DFT results

Crystal, Space group, System, Method, Remark, Result
LaNbS4, P2/c, -, GGA-PBEsol, doubtful, average electronic part of the relative permittivity 11.08; orientationally averaged refractive index in the long-wavelength limit 3.329
Zn3BiI3, Pm, -, r2SCAN+D3(BJ)-ATM, doubtful, average electronic part of the relative permittivity 6.500; orientationally averaged refractive index in the long-wavelength limit 2.549
SrBeAsH, P3m1, -, PBEsol+D3(BJ), -, average electronic part of the relative permittivity 8.969; orientationally averaged refractive index in the long-wavelength limit 2.995
Sr2CaS3, P-3m1, -, GGA-PBEsol, -, average electronic part of the relative permittivity 4.978; orientationally averaged refractive index in the long-wavelength limit 2.231; refractive index difference ne − no 0.003
SnZrI5Cl, P1, -, GGA-PBEsol, -, average electronic part of the relative permittivity 7.749; orientationally averaged refractive index in the long-wavelength limit 2.784
RbK2P, Fm-3m, -, GGA-PBEsol, doubtful, average electronic part of the relative permittivity 6.442; orientationally averaged refractive index in the long-wavelength limit 2.538
In2PAs, I-42d, -, AK13, doubtful, average electronic part of the relative permittivity 9.352; orientationally averaged refractive index in the long-wavelength limit 3.058
Ga3SnCN3, Pm, -, AM05, "doubtful: the k-mesh, or the interpolation on it, may be too coarse", average electronic part of the relative permittivity 7.180
CaCdC4N4S4, C2, -, AK13, -, average electronic part of the relative permittivity 2.740; orientationally averaged refractive index in the long-wavelength limit 1.655
Mg2Sn2Se3Te, Cm, -1% (100) biaxial strain, GGA-PBEsol, doubtful, average electronic part of the relative permittivity 18.76; orientationally averaged refractive index in the long-wavelength limit 4.331
Fr3AtI2Br3Cl3, Cm, -, GGA-PBEsol, -, average electronic part of the relative permittivity 3.829; orientationally averaged refractive index in the long-wavelength limit 1.957
hafnium vanadate (HfV2O7), Pa-3, -, r2SCAN+D3(BJ)-ATM, -, average electronic part of the relative permittivity 3.772; orientationally averaged refractive index in the long-wavelength limit 1.942; refractive index difference ne − no 0.000
CsGeP, P3m1, -, GGA-PBEsol, doubtful, average electronic part of the relative permittivity 12.03; orientationally averaged refractive index in the long-wavelength limit 3.469
BaYF5, P4/mmm, -, DFT-LDA, -, average electronic part of the relative permittivity 2.713; orientationally averaged refractive index in the long-wavelength limit 1.647; refractive index difference ne − no -0.025
Ti3Pt3Ge2Pb, I-4m2, -, r2SCAN meta-GGA, doubtful, average electronic part of the relative permittivity 19.12; orientationally averaged refractive index in the long-wavelength limit 4.373
Be2Al2Si2P5N, P1, -, r2SCAN+D3(BJ), "doubtful: differences from other cells or methods may come from unequal k-meshes, smearings or other settings", average electronic part of the relative permittivity 8.540